DFT results

## GaN (gallium nitride), nearest-neighbor Ge_Ga–Ca_Ga pair, charge +1, spin 1/2, about C1 symmetry, nucleus: Ga with 4 N at 1.92 to 1.98 Å, 1.98 Å from the atom with the most spin
PBEsol on HSE06 geometries results
remark: the isotropic part lacks core polarization
gallium-69 contact hyperfine constant: -54.0 MHz
anisotropic part (A∥ − a_iso)/2 of the ⁶⁹Ga hyperfine interaction: -2.05 MHz

## β-Ga2O3 (C2/m), Ca on Ga's site next to a vacancy of O, charge +3, spin 1, on the Ga site with 4 O at a mean 1.84 Å and the O site with 3 Ga at a mean 1.91 Å, about C1 symmetry, nucleus: Ga with 4 O at 1.82 to 1.86 Å, 3.38 Å from the atom with the most spin
PBEsol on HSE06 geometries results
remark: the isotropic part lacks core polarization
gallium-69 contact hyperfine constant: -10.5 MHz
anisotropic part (A∥ − a_iso)/2 of the ⁶⁹Ga hyperfine interaction: 0.36 MHz

## GaAs (gallium arsenide), nearest-neighbor Ga_As–Ga_As pair, charge +1, spin 1/2, about Cs symmetry, nucleus: Ga with 5 Ga at 2.38 to 2.91 Å, part of the defect, 2.91 Å from the atom with the most spin
DD-PBE0 on HSE06 geometries results
remark: the ground state is unsure; the isotropic part lacks core polarization
gallium-69 contact hyperfine constant: 0.72 MHz
anisotropic part (A∥ − a_iso)/2 of the ⁶⁹Ga hyperfine interaction: -2.47 MHz